First-principles data

GGA-PBEsol run on ZrAg2In (P4mm) finished: density of states within about 0.2 eV of the Fermi level = 0.619 states/eV per atom, mean Fermi velocity = 4.449 10⁵ m/s, shear modulus (Hill average) = 28.81 GPa, Young's modulus (Hill average) = 79.45 GPa, elastic constant C11 = 126.6 GPa, elastic constant C12 = 95.88 GPa
r²SCAN run on CrB-type scandium monosilicide (Cmcm), under 7.5 GPa finished: volume = 17.0 Å³/atom
AM05 run on YVN2 (P6_3/mmc) finished: volume = 10.8 Å³/atom
SCAN+rVV10 run on Mg6Al2N (Fm-3m), at the lattice parameters of Mg6Ga2N finished: density of states within about 0.2 eV of the Fermi level = 0.421 states/eV per atom
HISS run on BaSr2Cd (I4/mmm) finished: bulk modulus = 14 GPa
r²SCAN run on BiAlS3 (P21/m) finished: hole mass (harmonic mean over directions) = 0.511 m_e
rev-vdW-DF2 run on lead tetrafluoride (I4/mmm), (001) in-plane biaxial strain of +1% finished: energy relative to the unstrained cell = 1.845 meV/atom, mean in-plane stress, positive in tension = 2.043 GPa
r²SCAN run on IrPtSn4 (P4/mmm) finished: lattice constant a = 4.536 Å, lattice constant c = 6.401 Å, density = 10.87 g/cm³, mean distance to the nearest neighbour = 2.766 Å